- Ag3Al2GaO6 (space group C2/m): AM05 (remark: doubtful: it includes the strain energy of another functional's geometry) mixing energy relative to AgAlO$_2$ and AgGaO$_2$ in the R$\bar{3}$m structure 4.368 meV per atom